Computed values

cubic BeTe (#216), +3.38% shear, axes [110] and [001] / SCAN / calculated band gap 2.07 eV [lab value: unstrained BeTe (F-43m): band gap 2.8 eV]
rhombohedral PdRaF6 (#166) / DFT (PBEsol) (remark: without LO-TO splitting) / top optical phonon 570 cm⁻¹
MnFeAuC (P2/m) / PET-OMat-S (machine-learned potential) / bulk modulus 171 GPa
rhombohedral HgGeF6 (#148) / PET-MAD-S 1.6 (machine-learned potential) / elastic constant C44 17.98 GPa / Poisson's ratio (Hill average) 0.325 / longitudinal speed of sound in a polycrystal 2.685 km/s / transverse speed of sound in a polycrystal 1.367 km/s / elastic Debye temperature 192.0 K